Task: estimate the ωB97M-V with measured sublimation enthalpies result for the reaction W((CH3)3CN)2(N(CH3)2)2(g) → W(s) + 2 CH3C(CH2)CH3(g) + 4 HCN(g) + 5 H2(g) (remark: this method missed its lab check).
Answer: enthalpy of reaction at 298 K 6.94 eV

Task: estimate the r2SCAN with a full core hole result for an O atom (neighbours Ga at 1.85 Å (which has 4 O), Zn at 2.04 Å (4 O), In at 2.11 Å (5 O), Zn at 2.26 Å (4 O); 3.52 Å from the defect) at an O vacancy (charge +2; the missing O was bonded to 1 In, 1 Ga and 1 Zn; nearest metals Ga at 1.8 Å, Zn at 2.1 Å, In at 2.4 Å, Zn at 3.3 Å and In at 3.4 Å) in amorphous In-Ga-Zn-O (In:Ga:Zn = 5:1:3) (broadened by 1 eV, energy scale aligned to the experimental peak of ZnO) (remark: not checked against measurements; a learned potential made the glass).
Answer: absolute height of the 1st of 4 peaks in the oxygen K-edge absorption spectrum 1.06 Mb, σ_abs at O K-edge peak 2 of 4 1.06 Mb, σ_peak (O K-edge XAS, peak 3 of 4) 0.48 Mb and σ_abs at the 4th of 4 O K-edge maxima 0.42 Mb

Q: What does r2SCAN give for interstitial H in amorphous Sn-Zn oxide (Sn:Zn = 1:2) (18 sampled sites that can trap electrons, Fermi level at the conduction band minimum) (remark: a learned potential made the glass; not checked against measurements)?
A: The proportion of sites with equilibrium charge state +1 is 100 %.

Q: What does HSE06 give for a substitutional Al atom complexed with a substitutional Sn atom (AlC–SnC) in diamond (carbon) (charge 0, spin 1/2, about Cs symmetry, nucleus: C with 2 C at 1.45 Å, 1 Al at 1.76 Å and 1 Sn at 2.13 Å, with the most spin)?
A: The smallest-magnitude principal value of the ¹³C hyperfine tensor is 84.5 MHz, the middle principal component of the carbon-13 HFC tensor (ordered by magnitude) is 86.4 MHz, the principal ¹³C hyperfine coupling constant of largest magnitude is 222 MHz and the core contribution to A_iso(¹³C) is -52.8 MHz.

Task: estimate the HISS result for a Te atom occupying an O lattice site (TeO) in wurtzite zinc monoxide in P63mc (M_tot = 0 μ_B at q = +6, M_tot = 1 μ_B at q = +5) (remark: the same atoms are lower as another defect; it has rearranged away from the named sites; one charge is never the lowest (negative U); an unsure charge correction; one vibration describes it poorly; such barriers missed their lab check, and real ones can be far lower).
Answer: classical hole capture barrier at charge +5 from the configuration coordinate diagram 0.24 eV

Q: What does rev-vdW-DF2 give for the band of the antisymmetric deformation of CH3 bonded to C (2 modes per cell) at the reacting site after the step O-H* + ZnEt2 → O-ZnEt* + C2H6 on amorphous InGaZnO4 with a surface OH density of 6.9 nm⁻² (supercell cross-section 1.2 nm²) (remark: such values missed their lab check in r2SCAN+rVV10; one small patch, and a learned potential made the glass; the product may have lower forms)?
A: The intensity-weighted band center in the harmonic approximation is 1443 cm^-1.

Q: What does r2SCAN+rVV10//rev-vdW-DF2 give for CH3CH2I(ads) → CH2CH2I(ads) + H(ads) on Ir(111) at an I precoverage of 4.8 nm⁻² (cell cross-section 1.03 nm^2) (remark: the same calculation in rev-vdW-DF2 missed its lab check on clean surfaces' barriers; the layer rearranges into a higher form than its reference, and a lower one may exist)?
A: The transition-state energy relative to the adsorbed reactant is 0.93 eV, the reverse activation barrier from the separately adsorbed products is 0.98 eV, the transition-state energy relative to the gas-phase reactant is 0.17 eV and the coverage-induced shift of the transition-state energy from its clean-surface value, both relative to the gas phase is 1.36 eV.

Q: What does HSE06 + transition-state theory with r2SCAN prefactors give for H_i in a-In-Ga-Sn-O (In:Ga:Sn = 1:1:1) (site average) (remark: a learned potential made the glass; not checked against measurements)?
A: The log10 of the proton hop rate (s⁻¹) to another O, lowest-barrier hop, charge state +1, 100 °C is 3.1, the log10 of the proton hop rate (s⁻¹) to another O, lowest-barrier hop, charge state +1, 250 °C is 5.9 and the log10 of the proton hop rate (s⁻¹) to another O, lowest-barrier hop, charge state +1, 400 °C is 7.5.

Task: estimate the PBEsol result for the band of the bend of NH bonded to two Si (the higher in wavenumber of 2 such; 2 modes per cell) at the reacting site before the step O-H* + HfCl4 → O-HfCl3* + HCl on β-Si3N4(0001) (OH: 6.0 nm⁻², NH: 6.0 nm⁻²) (supercell cross-section 1.5 nm²) (remark: not checked against measurements; rough, from few k-points).
Answer: infrared band strength per cell, summed over the two in-plane axes 420 km/mol

Q: What does RPBE at r2SCAN's lattice give for a N atom occupying an O lattice site complexed with an Y atom occupying a Hf lattice site (NO–YHf) in orthorhombic hafnium(IV) oxide in Pca21 (charge state 0, 3-fold coordinated O site, C1 symmetry)?
A: The bond length r(N–O) in the defect centre is 1.559 Å.

Task: estimate the r2SCAN result for an O atom (bonded to 1 In and 2 Ga; 3.61 Å from the defect) at an O vacancy with two H 3.9 and 4.1 Å away (charge 0; as two H on metals; the missing O was bonded to 3 Ga; the metals nearest to the vacant site are Ga at 2.1 Å, Ga at 2.1 Å, Ga at 2.8 Å, Ga at 2.9 Å and Ga at 2.9 Å) in amorphous oxide of In and Ga in the atomic ratio 1:5 (remark: not checked against measurements; a learned potential made the glass; includes a lasting rearrangement of the glass; with the core hole its sign may differ).
Answer: initial-state O 1s binding energy relative to the average for oxygen in the defect-free film -0.51 eV and O 1s binding energy shift without final-state effects, relative to the same atom in the absence of the defect -0.23 eV

Q: What does HSE06 give for Pt on Zr's site in monoclinic ZrO2 in P21/c (net spin 0 μB at charge 0 and 1 μB at charge -1) (remark: one charge is never the lowest (negative U))?
A: The total mass-weighted distortion ΔQ (0/-1) is 2.25 amu^½ Å and the largest atom displacement on changing charge state, 0/-1 is 0.29 Å.

Task: estimate the r2SCAN+rVV10//rev-vdW-DF2 result for (CH3)2NNH2(ads) → CH3N(CH2)NH2(ads) + H(ads) on Me-amd-precovered (2.5 nm⁻²) Rh(111) (1.57 nm² cell, Me-amd: N,N'-dimethylacetamidinate) (remark: the same calculation in rev-vdW-DF2 missed its lab check on clean surfaces' barriers; any barrier to entering the layer is left out; the slab's lower magnetic state isn't used).
Answer: transition-state energy relative to the gas-phase reactant -0.69 eV

Q: What does ωB97M-V/C-PCM//B3LYP-D4 give for Si–O bond cleavage by aqueous F⁻ in the low-k organosilicate cluster model Si(CH3)(OH)2-OSiH3 (6 added explicit waters, c(etchant) = 1 mol/L, along the associative path) (remark: this method missed its lab check; the change with temperature is unreliable)?
A: The log10 of the per-bond transition state theory rate in s⁻¹ at 80 °C in 1 M etchant is 3.1.

Q: What does binary-encounter-Bethe (BEB) theory on G0W0 levels//ωB97X-D3(BJ) give for gaseous InHBr (name: bromohydridoindium) (remark: this method missed its lab check)?
A: The σ_max (total electron-impact ionization) is 9.51 Å².

Task: estimate the PBEsol on HSE06 geometries result for a Sc atom occupying a La lattice site (ScLa) in hexagonal lanthanum sesquioxide (charge +1, spin 1/2, about Cs symmetry, nucleus: La with 7 O at 2.33 to 2.77 Å, 2.77 Å from the atom with the most spin, mean of 2 alike).
Answer: Voronoi spin population of the atom -0.005 electrons

Q: What does r2SCAN-D4//ωB97X-D3(BJ) give for the reactant complex of the gas-phase protolysis WH2Cp2 + CH3CH(CH3)OH → WH(CH3CH(CH3)O)Cp2 + H2 (calculated as a singlet) (remark: not checked against measurements)?
A: The ΔH(298 K) relative to separated reactants is -30.3 kJ mol⁻¹.

Q: What does ωB97M-V//ωB97X-D3(BJ) give for the gas-phase ion-pair formation e⁻ + NiMe2(tmeda) → NiMe(tmeda)⁺ + CH3⁻ + e⁻ (tmeda: tetramethylethylenediamine) (remark: not checked against measurements)?
A: The E_th (thermochemical, 0 K) is 7.21 eV.

Task: estimate the r2SCAN result for a missing Ti atom (VTi) in rutile (titanium(IV) oxide) (spin magnetic moments of 1 and 0 μB in charge states -1 and -2, respectively, metastable in charge state -2) (remark: one charge is never the lowest (negative U); depends on the cell's size; such barriers missed their lab check, and real ones can be far lower).
Answer: E_b,n (classical, CC diagram, q = -1 before capture) 0.00 eV

Task: estimate the DD-RSH-CAM result for interstitial Cl in CaF2 in Fm-3m (remark: a lower state may be missing; the guest may have taken a host atom's site; a further charge may be stable; the carriers may be the host's own; a charge may not be stable; this method missed its lab check).
Answer: maximum stable charge state, q_max 3 e

Q: What does harmonic transition-state theory on RPBE//rev-vdW-DF2 give for the reaction PtF6* → PtF5* + F* on Si-terminated PtSi(011) (axes b < a < c) precovered with 2.5 H per nm² (1.58 nm² cell) (remark: it may split as it lands; may be too fast, as any rise to the separated fragments isn't counted; further bonds break past the saddle)?
A: The log₁₀ of the forward rate constant k_f (s⁻¹) at 200 °C is 12.7, the log₁₀ of the forward rate constant k_f (s⁻¹) at 300 °C is 12.7 and the log₁₀ of the forward rate constant k_f (s⁻¹) at 400 °C is 12.8.

Task: estimate the rev-vdW-DF2//r2SCAN+rVV10 result for the reaction 1/2 O2(g) → O(surface) on initially bare ZrN(100), after adsorbing 28.6 O per nm² (0.84 nm² cell) (remark: not checked against measurements; a rebuilt layer, which a real surface needn't reach; the slab may be too thin).
Answer: coverage-averaged reaction energy, 0 → this coverage -3.17 eV and ΔE_r averaged over the coverage interval starting at 19.1 nm⁻² and ending at this coverage -2.69 eV

Q: What does PBEsol give for one Ag adatom at the A step of Zr(0001), the step with a square microfacet?
A: The closest Zr contact distance at the base of the step is 2.85 Å and the magnitude of the Hirshfeld spin moment at the step's foot is 0.00 μ_B.

Task: estimate the HSE06 ΔSCF result for a Ga atom (bonded to 4 N at 1.95 to 1.96 Å; 3.4 Å from the defect's centre; 4.2 Å into the Al0.25Ga0.75N from the interface at the Ga face (0001) of GaN) (the higher in binding energy of 2 such) at interstitial H (charge +1; 5.3 Å into the Al0.25Ga0.75N from the interface at the Ga face (0001) of GaN) in a stack of epitaxial Al0.25Ga0.75N on GaN(0001) with no misfit strain relaxation (remark: atoms' shifts narrowly missed their lab check; one small model of the interface; the alloy is an ordered stand-in).
Answer: Ga 2p core-level shift relative to the same atom in the defect-free structure 0.32 eV